Computed values

According to DFT (r2SCAN), TiVCP (space group P-3m1) has an average volume per atom of 11.8 Å³/atom.

At the DFT (r2SCAN) level, Na3ThF7 (space group Cm) shows an average volume per atom of 15.6 Å³/atom.

At the r2SCAN+U+rVV10 level, CuCo2Br6 (space group C2/c) shows an average volume per atom of 27.8 Å³/atom.

At the DFT (r2SCAN) level, Sc4Pt2Zn3 (space group P-3m1) shows an average volume per atom of 18.1 Å³/atom.

According to DFT (r2SCAN), NbIr4Al3 (space group P4/mmm) has an average volume per atom of 14.0 Å³/atom.

At the DFT (r2SCAN) level, Sc5MgAg4 (space group P4/mmm) shows an average volume per atom of 20.6 Å³/atom.

According to DFT (r2SCAN), Lu5Si3O (space group I4/mcm) has an average volume per atom of 20.3 Å³/atom.

At the DFT (r2SCAN) level, TaNiB (space group Pnma) shows an average volume per atom of 10.8 Å³/atom.